Compound	Symmetry	Case	Theory	Result
m-hafnium oxide	-	titanium–tin complex (Ti_Hf–Sn_Hf), charge +1, spin 1/2, about C1 symmetry, nucleus: O with 3 Hf at 2.03 to 2.15 Å, 2.72 Å from the atom with the most spin	hybrid DFT (HSE06)	Fermi contact hyperfine coupling a_iso of ¹⁷O -6.88 MHz; ¹⁷O anisotropic HFCC A_aniso (A∥ = A_iso + 2A_aniso) -6.90 MHz; oxygen-17 quadrupole coupling constant (QCC) 0.81 MHz; quadrupolar asymmetry parameter ηQ 0.62; local spin population from Voronoi analysis 0.038 electrons; local s-channel spin population (PAW-sphere projection) 0.001 electrons
monoclinic zirconia	P2₁/c	scandium–fluorine complex (Sc_Zr–F_O), charge +1, spin 1/2, on the O site with 3 Zr at a mean 2.09 Å, about C1 symmetry, nucleus: O with 3 Zr at 2.05 to 2.17 Å, 2.74 Å from the atom with the most spin	hybrid DFT (HSE06)	Fermi contact hyperfine coupling a_iso of ¹⁷O -6.02 MHz; ¹⁷O anisotropic HFCC A_aniso (A∥ = A_iso + 2A_aniso) -6.97 MHz; oxygen-17 quadrupole coupling constant (QCC) 0.73 MHz; quadrupolar asymmetry parameter ηQ 0.48; local spin population from Voronoi analysis 0.039 electrons; local s-channel spin population (PAW-sphere projection) 0.001 electrons
corundum (alumina)	-	ruthenium in an interstitial position (Ruᵢ), charge +1, spin 1/2, about Ci symmetry, nucleus: O with 4 Al at 1.89 to 2.13 Å and 1 Ru at 2.08 Å, 2.08 Å from the atom with the most spin, mean of 4 alike	hybrid DFT (HSE06)	Fermi contact hyperfine coupling a_iso of ¹⁷O -5.51 MHz; ¹⁷O anisotropic HFCC A_aniso (A∥ = A_iso + 2A_aniso) -1.56 MHz; local spin population from Voronoi analysis 0.004 electrons; local s-channel spin population (PAW-sphere projection) 0.001 electrons